First-principles data

MnNiP(001) (P4/nmm) (11.6 Å film) was studied in DFT-LDA (remark: doubtful: it includes the strain energy of another functional's geometry), where its surface energy equals 1.6 J/m^2.